At the PBEsol ΔSCF on r2SCAN+rVV10 geometries level, an N atom (in C6H19N3Si; bonded to 2 C and Si) of reacted SiH(NMe2)3 (rearranged) on Ir(111)-(2×2) with 0.25 ML of O in fcc sites (0.98 nm⁻² coverage) (remark: its lab check passed, but had no case like this; other products may be lower; the hole is probably overscreened in this small cell) shows a N 1s BE (vs. E_F, one-point calibration to experiment) of 399.54 eV.
According to PBEsol ΔSCF on r2SCAN+rVV10 geometries, an N atom (in a molecule with no bond to the surface; bonded to 2 C and Ta; one of 4 alike) of intact adsorbed Ta(NMe2)5 on amorphous SiO₂ with 4.1 OH groups/nm² (0.69 nm⁻² coverage) (remark: its lab check passed, but had no case like this; one small patch, and a learned potential made the glass; the surface is metastable, as it has a lower form; at best metastable, as a reacted form is lower) has a N 1s BE (vs. E_vac of the adsorbate-free surface, one-point calibration to experiment) of 402.89 eV.
According to HSE06 ΔSCF on r2SCAN+rVV10 geometries, an N atom (bonded to 2 H and N; donating an H bond to N) of intact adsorbed N2H4 on NH₂/NH-terminated a-Si₃N₄ (4.3 NH₂ nm⁻², 4.3 NH nm⁻²) (0.86 nm⁻² coverage) (remark: its lab check passed, but had no case like this; one small patch, and a learned potential made the glass; the surface is metastable, as it has a lower form) has a N 1s BE (vs. E_vac of the adsorbate-free surface, one-point calibration to experiment) of 404.56 eV and a N 1s CLS relative to the substrate component of 3.48 eV.
At the RPBE ΔSCF on r2SCAN+rVV10 geometries level, an N atom (bonded to 2 C, and to Ru of the surface) of intact adsorbed imidazole on bare Ru(0001) (coverage 0.99 per nm²) (remark: its lab check passed, but had no case like this) shows a N 1s BE (vs. E_F, one-point calibration to experiment) of 398.12 eV.